Calculated properties

crystal, space group, functional, remark, "energy of mixing ΔE_mix (reference states: GaNbO4 and GaTaO4, both in space group I-4m2) [meV per atom]"
NbTaGa2O8, I-42d, PBE, doubtful: it includes the strain energy of another functional's geometry, 0.541